Calculated properties

Crystal, Space group, Case, Theory, Remark, Result
amorphous Ga-Zn mixed oxide with a molar Ga-to-Zn ratio of 2:1, -, "O atom (neighbours Ga at 1.81 Å (which has 4 O), Ga at 1.91 Å (5 O), Zn at 1.99 Å (4 O)), defect-free, quenched sample 4", LAK ΔSCF on r2SCAN geometries, not checked against measurements; a learned potential made the glass, ΔBE(O 1s) relative to the O mean in the defect-free film -0.21 eV
luzonite Ga3AlAs4, P-43m, "Br on As's site, an ordered alloy, with the pure elements as reservoirs", r2SCAN with HSE06 band edges, not checked against measurements, defect formation energy at mid-gap 1.31 eV; ground-state defect charge for EF − EV = Eg/2 2 e
(101)-oriented α-cristobalite SiO2 with a single-silanol surface concentration of 4.9 × 10¹⁴ cm⁻², -, "O atom (in C3H8O3V; bonded to H and V; donating an H bond to O) of the adsorbed product of the step O-VO(OiPr)2* + H2O → O-VO(OH)(OiPr)* + iPrOH (earlier: VO(OiPr)3 binds at O-H and loses OiPr as iPrOH), coverage 0.61 per nm²", r2SCAN+rVV10, the product may have lower forms, length of the O–H bond 0.98 angstrom; length of the O–V bond 1.77 angstrom; H-bond distance between its own H and the accepting O atom 1.90 angstrom; height h above the top non-H atom of the adsorbate-free slab 1.8 angstrom
"Hf0.5Zr0.5O2 (polar orthorhombic, No. 29) doped with Mg and Ta on 3.12% and 6.25% of the cation sites respectively", -, "stress-free, one quasi-random Zr15Hf14Ta2MgO64 cell", DFT-LDA, not checked against measurements, average high-frequency dielectric constant ε∞ 5.35
interstitial Ru in amorphous ZrSiO4, -, "charge +1, Fermi level at mid-gap, mean over cells' lowest sites", r2SCAN+rVV10 on r2SCAN geometries, not checked against measurements; a learned potential made the glass, solution energy with respect to elemental bulk Ru 2.47 eV; solution energy referenced to the isolated Ru atom -4.20 eV
bare Ru(0001), -, "band of the rock of CH3 bonded to C (mixed with the skeletal bend at C bonded to two C and O; the higher in wavenumber of 2 such; 8 modes per cell) at the reacting site after the step Cu(acac)2 → Cu(acac)* + acac*, 1.0 nm² cell", r2SCAN+rVV10, the product may have lower forms, fraction of the band's vibrational character from the assigned motion 63 %
orthorhombic HfSi2, Cmcm, "freestanding 1.82-nm-thick (001)-oriented thin film, 10 atomic layers, 300 K, current along [100], by projection on atomic spheres", r²SCAN, -, "layer-resolved ballistic conductance fraction (layer 1 from the top, mixed Hf–Si plane) 11.9 %; layer-resolved ballistic conductance fraction (layer 2 from the top, mixed Hf–Si plane) 11.0 %; layer-resolved ballistic conductance fraction (layer 3 from the top, mixed Hf–Si plane) 9.0 %; layer-resolved ballistic conductance fraction (layer 4 from the top, mixed Hf–Si plane) 9.1 %; layer-resolved ballistic conductance fraction (layer 5 from the top, mixed Hf–Si plane) 9.0 %"
surface reaction Al(N(CH3)2)Cl2(ads) → Al(N(CH3)2)Cl(ads) + Cl(ads) on RuAl(110) with Al/Ru termination, -, -, harmonic transition-state theory on optB88-vdW//rev-vdW-DF2, the same calculation in rev-vdW-DF2 missed its lab check on barriers, log10(kf/s⁻¹) at 200 °C 10.6; log10(kf/s⁻¹) at 300 °C 11.0; log10(kf/s⁻¹) at 400 °C 11.3; base-10 logarithm of the per-site reverse rate constant in s⁻¹ at 300 °C and unit coverages 12.3; log10 of the reactive sticking coefficient at 300 °C 0.0
"hydroxylated monoclinic HfO2(-111) surface (2.3 terminal OH/nm², 2.3 bridging OH/nm²)", -, "surface Hf atom (bonded to 6 O and H; 1.7 Å below the adsorbate-free surface's top heavy atom) beside intact adsorbed Hf(NEt2)4, coverage 0.57 per nm²", r2SCAN+rVV10, "at best metastable, as a reacted form is lower", shortest Hf–O bond length 2.01 angstrom; maximum Hf–O bond length 2.23 angstrom; length of the Hf–H bond 2.34 angstrom
polar orthorhombic Hf0.5Zr0.5O2(111) thin film (space group Pca2_1) with platinum (111) top and bottom electrodes shorted together, -, "6 cation planes thick, ordered alloy, fcc Pt strained to fit the film, abrupt single-domain model, polarization counted from cubic fluorite, with Si in place of all the outermost cations at its top interface, polarized away from the top interface", PBEsol with a finer k-mesh on r2SCAN+rVV10 geometries, "the same calculation in HSE06 missed its lab check; an electrode reconstructed; rough, as the potential in the film isn't linear; the film became distorted at an interface", electron barrier height for polarization directed away from the interface 3.18 eV; EC − EF at the interface that the polarisation points towards 2.17 eV; p-type SBH (polarization away from the interface) 0.67 eV; p-type SBH (polarization into the interface) 1.67 eV
surface reaction HCOOH* → COOH* + H* on the (111) face of rhodium at an initial methylcyclopentadienyl (MeCp) coverage of 1.9 nm⁻², -, 1.57 nm² cell, optB88-vdW//rev-vdW-DF2, the same calculation in rev-vdW-DF2 missed its lab check on clean surfaces' barriers, "forward barrier Ea,fwd, referenced to the adsorbed reactant 0.42 eV; activation barrier for the back reaction starting from separately adsorbed products 1.11 eV"
wurtzite ZnO, P63mc, "Cu on Zn's site, charge +1, 2 unpaired electrons, no free-carrier scattering, averaged over directions", r2SCAN + T-matrix and Boltzmann transport, this method missed its lab check on dopants that give free carriers; the defect's scattering is probably a little low; leaves out scattering by the defect's spin or reorientation; the change in the bonds probably reaches beyond the atoms calculated; sensitive to a small gap between the defect's levels, "κL at 300 K with 1 × 10¹⁷ defects/cm³ 48.1 W/m-K; kL (300 K, defect conc. 1e18 cm⁻³) 48.0 W/m-K; lattice thermal conductivity κl (300 K, 1e19 defects/cm³) 46.9 W/m-K; lattice thermal conductivity at 300 K for a defect concentration of 1 × 10²⁰ cm⁻³ 39.3 W/m-K; lattice thermal conductivity (LTC) with 1 × 10^21 defects/cm^3 at T = 300 K 20.2 W/m-K"